| formula | case | theory | remark | ²H NMR quadrupolar coupling parameter C_Q [MHz] | asymmetry parameter of the nuclear quadrupole interaction |
|---|---|---|---|---|---|
| low-density amorphous InGaZnO4 (5.53 g/cm³) | H atom (neighbours Zn at 1.69 Å (which has 2 O), Zn at 1.71 Å (3 O); nearest O at 2.82 and 3.01 Å) at an O vacancy holding two H (charge 0; as two H on metals; the missing O was bonded to 1 Ga and 2 Zn; nearest metals Zn at 1.7 Å, Ga at 2.2 Å, Zn at 2.6 Å, Zn at 3.3 Å and Ga at 3.7 Å) | HSE06 on r2SCAN geometries | such values missed their lab check, which had only other elements; a learned potential made the glass; includes a lasting rearrangement of the glass | 0.056 | 0.48 |